Calculated properties

Zr2YB6 (P6/mmm) by PBEsol+SOC → calculated Eg 0.0 eV